Calculated properties

| Crystal | Symmetry | Functional | Remark | Energy of mixing from Al2ZnO4 and Al2MgO4 in the Fd-3m structure [meV/atom] |
|---|---|---|---|---|
| cubic Al₄MgZnO₈ | F4̄3m | r²SCANh | doubtful: it includes the strain energy of another functional's geometry | -1.336 |